Simulation summary

A15 Zr$_3$Sn, $\mathrm{Sn_{Zr}}$[0] center, 32-atom cell, Sn-rich by DFT (r2SCAN) -> formation energy E$_f$ -0.79 eV
triclinic Rb$_4$B$_4$Se$_9$S$_3$ (P1, #1) by PET-MAD-S 1.6+D3(BJ) (machine-learned potential) -> average volume per atom 25.2 Å^3/atom
phenacite-type germanium nitride, (0001) surface plane, 6.2 Å film by DFT-PBEsol (remark: doubtful: it includes the strain energy of another functional's geometry) -> surface energy γ 2.04 J/m^2
monoclinic Mg$_4$PdZn (C2/m, #12), (100) surface plane, 5.0 Å film by DFT-PBEsol -> vacuum work function 2.80 eV
WTeSe (C2/m), sheet, 1 layer by HSE06@PBE -> calculated band gap 1.87 eV
rhombohedral InGaSSe (R3m, #160) by PET-OMAD-S+D3(BJ) (machine-learned potential) -> K$_0$ 36 GPa
trigonal In$_2$GaAs$_3$ (P3m1, #156) by DFT-PBEsol -> unit-cell edge length a 4.208 Å, unit cell dimension c 10.33 Å, ρ 5.496 g/cc, mean distance to the closest neighbouring atom 2.546 Å, minimum distance between any two atoms 2.462 Å
orthorhombic alumina (Pbcn, #60), (010) surface plane, 4.8 Å film by DFT-PBEsol -> electron affinity χ 3.85 eV; vs experiment: Al2O3 (phase not stated): electron affinity 1.92 eV
A15 Mo$_3$Ir by DFT (LDA) -> DOS within ~0.4 eV of E$_F$ 1.078 states/eV per atom
ScSbSeTe2 (R3m), under -1% of biaxial strain in the (0001) plane (on the ordered crystal's own axes) by DFT (LDA) (remark: doubtful) -> DOS within ~0.4 eV of E$_F$ 0.079 states/eV per atom
monoclinic K$_2$Mg$_2$SbAs (C2/c, #15), $\mathrm{Te_{As}}$ center, 1 in 4 by DFT (r2SCAN) -> unit-cell edge length a 9.434 Å, lattice constant b 16.07 Å, unit cell dimension c 6.728 Å, average nearest-neighbor distance at the 4-coordinate dopant site 2.982 Å, relative change in volume per atom 2.905 %
FePd3 (Pmmm), (110) surface, 4.5 Å film by DFT-PBE -> mean distance to the closest neighbouring atom 2.585 Å, slab thickness d between the centres of the outermost atoms 2.317 Å, minimum distance between any two atoms 2.508 Å
cubic potassium zinc fluoride, $\mathrm{Va_{K}}$[0] center, 35-atom cell by DFT (r2SCAN) -> largest atomic spin magnetic moment 0.064 μB
tetragonal SnPb$_3$O$_4$ (I4mm, #107), sheet, 2 layers by r2SCAN+rVV10 -> energy of cleavage 0.48 J/m^2
cubic gold diantimonide (Pa$\bar{3}$, #205), $\mathrm{Bi_{Sb}}$ center, 1 in 16 by DFT-PBE -> DOS within ~0.4 eV of E$_F$ 0.431 states/eV per atom
stolzite (lead tungstate), (001) surface plane, 14.9 Å film by DFT-PBEsol -> ionization potential (IP) 7.07 eV
TiSi2-type titanium digermanide, (100) surface plane, 6.2 Å film by DFT (LDA) (remark: doubtful: it includes the strain energy of another functional's geometry) -> surface energy γ 1.92 J/m^2
orthorhombic In$_4$GaP$_5$ (Imm2, #44) by DFT-PBEsol -> calculated band gap 0.68 eV; vs experiment: Ga0.2In0.8P (alloy, F-43m): band gap 1.54 eV (single crystal, 300 K, direct, absorption)
cinnabar (mercury sulfide), (10$\bar{1}$0) surface plane, 4.8 Å film by hybrid DFT (HSE06) (remark: doubtful: a label or description may not fit the structure that was computed) -> calculated lowest direct band-gap energy E$_{dir}$ 2.209 eV; vs experiment: bulk HgS (α (cinnabar, hexagonal), P3121): band gap 2.0 eV
orthorhombic titanium aluminide (Pmmm, #47), (110) surface plane, 7.1 Å film by DFT-PBEsol -> surface energy γ 1.58 J/m^2
orthorhombic niobium pentoxide (Pmmn, #59), (010) surface plane, 6.4 Å film by HSE06@PBE -> ionization potential (IP) 6.96 eV; vs experiment: Nb2O5 (phase not stated): ionisation energy 7.79 eV
cubic Pb$_4$TeSe$_3$ (Pm$\bar{3}$m, #221) by rev-vdW-DF2 -> Hill-averaged shear modulus G$_H$ 26.73 GPa, Hill-averaged Young's modulus 67.48 GPa, mixing enthalpy with respect to Fm$\bar{3}$m PbSe and Fm$\bar{3}$m PbTe 25.99 meV atom⁻¹, Hill-averaged Poisson ratio 0.263, polycrystalline longitudinal sound velocity 3.212 km s⁻¹, isotropic aggregate V$_S$ 1.823 km s⁻¹
In$_4$Se$_3$S, sheet by DFT (r2SCAN) (remark: doubtful) -> electron affinity χ 4.10 eV
monoclinic TiSn$_2$S$_4$Se$_2$ (C2/m, #12) by PBE+D3(BJ) -> average volume per atom 22.1 Å^3/atom